Computed values

CuTi (P6_3/mmc, No. 194) by MACE-MPA-0 (machine-learned potential) => elastic stiffness constant C11 97.11 GPa, elastic stiffness constant C12 106.0 GPa, elastic stiffness constant C13 78.18 GPa, elastic stiffness constant C33 143.1 GPa, elastic stiffness constant C44 23.27 GPa
Ta4W3 (R-3m, No. 166) by PET-OMat-S (machine-learned potential) => elastic stiffness constant C11 258.9 GPa, elastic stiffness constant C12 197.6 GPa, elastic stiffness constant C13 158.4 GPa, elastic stiffness constant C33 332.4 GPa, elastic stiffness constant C44 -11.26 GPa
W2TaZrN4 (R-3m, No. 166) by PET-OMAD-S (machine-learned potential) => elastic stiffness constant C11 383.6 GPa, elastic stiffness constant C12 293.1 GPa, elastic stiffness constant C13 271.6 GPa, elastic stiffness constant C33 417.0 GPa, elastic stiffness constant C44 197.8 GPa
HfGeO4 (P-4m2, No. 115) by MACE-MPA-0 (machine-learned potential) (remark: doubtful: the cell is unstable against strain in DFT) => elastic stiffness constant C11 271.6 GPa, elastic stiffness constant C12 268.9 GPa, elastic stiffness constant C13 64.07 GPa, elastic stiffness constant C33 162.6 GPa, elastic stiffness constant C44 -293.6 GPa
Nb3HfO8 (I-42m, No. 121) by SevenNet-l3i5 (machine-learned potential) => elastic stiffness constant C11 296.6 GPa, elastic stiffness constant C12 150.7 GPa, elastic stiffness constant C13 80.04 GPa, elastic stiffness constant C33 208.4 GPa, elastic stiffness constant C44 -15.52 GPa
Cd2BaPAs (P4mm, No. 99) by PET-MAD-S 1.6 (machine-learned potential) => elastic stiffness constant C11 78.37 GPa, elastic stiffness constant C12 14.83 GPa, elastic stiffness constant C13 27.04 GPa, elastic stiffness constant C33 58.39 GPa, elastic stiffness constant C44 -2.97 GPa
ZrSiC2 (P3m1, No. 156) by PET-OMat-S (machine-learned potential) => elastic stiffness constant C11 270.1 GPa, elastic stiffness constant C12 90.31 GPa, elastic stiffness constant C13 86.88 GPa, elastic stiffness constant C33 329.7 GPa, elastic stiffness constant C44 -47.15 GPa
MnCd (Pm-3m) by MACE-MPA-0 (machine-learned potential) (remark: not the ground state) => elastic stiffness constant C11 74.55 GPa, elastic stiffness constant C12 78.44 GPa, elastic stiffness constant C44 70.95 GPa